Formula & Symmetry & System & Functional & Remark & Work function Φ [eV] \\
\hline
Ni2InBi & Pmn21 & (100) surface, 6.1 Å film & DFT (PBE) & - & 4.35 \\
Si5C3(010) slab & Cm & 8.0 Å film & PBE+D3(BJ) & doubtful: the cells may differ in a second way, such as a distortion that only some of them made, so their differences needn't come from the stated change & 4.55 \\
CuBa2O3(001) slab & Immm & 6.5 Å film & DFT (PBE) & - & 1.25 \\
Al2CuNi(110) slab & P4/mmm & 4.1 Å film & DFT (PBE) & - & 4.68 \\